Calculated properties

Q: What does r2SCAN meta-GGA give for BaAu$_3$Al$_2$ (space group Cmcm)?
A: The 44 component of the elastic stiffness tensor in Voigt notation is 39.8 GPa, the 55 component of the elastic stiffness tensor in Voigt notation is 27.2 GPa and the 66 component of the elastic stiffness tensor in Voigt notation is 33.9 GPa.

Q: What does r2SCAN meta-GGA give for Cu$_3$(P$_2$O$_7$)$_2$ (space group P$\bar{1}$)?
A: The effective DOS N$_v$ (T = 300 K) is 5e+20 cm⁻³, the E(VB) − E(VB−1) in the spin channel of the valence-band maximum is 0.05 eV and the energy distance to the opposite-spin VBM is 0.03 eV.

Task: estimate the GW (G₀W₀@r²SCAN) result for cubic Zr$_3$N$_4$.
Answer: calculated minimum direct band gap 1.47 eV, renormalisation factor Z at the valence-band maximum 0.77, quasiparticle weight at the conduction band minimum 0.80, calculated band gap with SOC 1.45 eV and calculated spin-orbit-corrected direct band-gap energy 1.45 eV
As measured, it has a band gap of 1.6 eV (cubic (c-Zr3N4)).

Task: estimate the r2SCAN meta-GGA result for Sr$_2$Ir$_3$InSn$_4$ (space group P$\bar{4}$m2).
Answer: PDOS(E$_F$) of strontium 4d orbitals per eV per atom of Sr 0.48, PDOS(E$_F$) of iridium 5d orbitals per eV per atom of Ir 0.79, PDOS(E$_F$) of indium 5s orbitals per eV per atom of In 0.047, PDOS(E$_F$) of indium 5p orbitals per eV per atom of In 0.24, PDOS(E$_F$) of tin 5s orbitals per eV per atom of Sn 0.036 and PDOS(E$_F$) of tin 5p orbitals per eV per atom of Sn 0.46